Computed values

| formula | space group | functional | result |
|---|---|---|---|
| cadmium chromium oxide (CdCrO₃) | P-1 | r2SCAN+U | electron effective mass for density of states calculations 3.9 m_0; effective DOS Nc (T = 300 K) 1.9e+20 cm^-3; spacing of the two lowest conduction bands in the spin channel of the CBM 0.14 eV; energy separation to the opposite-spin conduction band minimum 1.55 eV; effective hole mass 2.0 m_0; m*_DOS,h 1.5 m_0 |
| KCrP₂Se₃S₄ | C2 | r2SCAN+rVV10 | electron effective mass for density of states calculations 5.7 m_0; effective DOS Nc (T = 300 K) 3.4e+20 cm^-3; spacing of the two lowest conduction bands in the spin channel of the CBM 0.00 eV; effective hole mass 1.4 m_0; m*_DOS,h 5.5 m_0; valence-band effective DOS at room temperature 3.3e+20 cm^-3 |